Calculated properties

DFT-HSE06 run on MgSi7C7 (P3m1, #156) finished: enthalpy of formation = -0.22 eV atom⁻¹
HSE06 with spin-orbit coupling run on Bi2SF4 (R3m, #160) finished: linear-in-k spin-splitting parameter of the conduction band edge from HSE06 = 0.25 eV Å, overall uniaxial spin fraction at the conduction band minimum in HSE06 = 50 %, HSE06 lowest direct band gap minus fundamental band gap, both including spin–orbit coupling = 0.19 eV, overall weight of one spin axis in the VB-edge spin texture with the HSE06 hybrid functional = 50 %, ΔE_valley (VBM, HSE06) = 0.000 meV, Rashba character of the spin texture around the conduction band minimum in HSE06 = 100 %
DFT-PBEsol run on Nd2BiO2 (I4/mmm) finished: modulus of rigidity = 34 GPa, modulus of elasticity = 88 GPa
DFT-HSE06 run on Rb3As4OCl6F7 (P1, #1) finished: volume per atom = 27.7 Å^3/atom